Calculated properties

Within PBEsol, a 5-atom Al cluster on θ-TaN(0001) terminated by one monolayer of NH in the next N positions (lowest in energy among the flat-lying isomers) (remark: an idealized termination; the flat form isn't level) is found to have a shortest Al-Al distance within the cluster of 2.69 Å, a shortest distance to a surface N atom of 1.95 Å, a net Bader charge on the cluster of 5.07 e, a net Hirshfeld spin moment on the cluster of 0.2 μB and an adhesion energy against the free cluster frozen in this shape (positive if bound) of 7.50 eV.